First-principles data

r2SCAN run on SiO2 (#152), α-quartz structure, in tension along [10-1-1], other stresses relaxed (remark: the indices depend on the axes' setting, which may be turned 180° about c from the usual one; past the peak, where the crystal may have given way) finished: strain energy at 5% tensile strain = 11.7 meV atom⁻¹
HSE06 ΔSCF run on a-Al2O3/a-SiO2 stack, O atom (bonded to 3 Al at 1.79 to 1.90 Å; 3.4 Å from the defect's centre; 3.8 Å into the amorphous Al2O3 from the interface) at an O vacancy (charge +2; 4.4 Å into the amorphous Al2O3 from the interface) in a stack (remark: atoms' shifts narrowly missed their lab check; one small model of the interface; includes a wider rearrangement of the stack) finished: O 1s BE shift vs. the same atom without the defect = 1.11 eV